amorphous InGaZnO_x (In/Ga/Zn molar ratio 1/1/2), metal atom (of those within 4 Å) whose 1s level changes most at interstitial H (charge +1) | HSE06 on r2SCAN geometries (remark: such values missed their lab check; a learned potential made the glass) | ⁷¹Ga QCC magnitude (C_Q), avg. of 7 sites where the metal is Ga 18.1 MHz | ⁷¹Ga nuclear quadrupole coupling constant C_Q (smallest absolute value, 7 sites with Ga in that position) 7.2 MHz | max abs(C_Q) of ⁷¹Ga for 7 sites with Ga as that atom 28.9 MHz | 1σ width of the distribution of ⁷¹Ga quadrupolar coupling magnitudes C_Q over 7 sites where that atom is gallium 7.0 MHz
amorphous In-Ga-Zn oxide (In:Ga:Zn = 2:3:1), metal with a share of the trapped electrons at an O vacancy (charge 0) | LAK on r2SCAN geometries (remark: such values missed their lab check; a learned potential made the glass) | ⁷¹Ga QCC magnitude (C_Q), avg. of 7 sites where the metal is Ga 20.4 MHz | ⁷¹Ga nuclear quadrupole coupling constant C_Q (smallest absolute value, 7 sites with Ga in that position) 4.9 MHz | max abs(C_Q) of ⁷¹Ga for 7 sites with Ga as that atom 40.8 MHz | 1σ width of the distribution of ⁷¹Ga quadrupolar coupling magnitudes C_Q over 7 sites where that atom is gallium 11.6 MHz